Computed values

1. InIrY4 (space group F-43m), neutral Ir vacancy, Ir-rich: r2SCAN unrelaxed formation energy 3.00 eV
2. In8RhU2 (space group P4/mmm), (001) slab, terminated by 2 In, with UIn beneath and, on the other side, UIn-terminated, with 2 In beneath: r2SCAN mean surface energy 1.01 J/m², mean tensile surface stress averaged over directions 1.1 N/m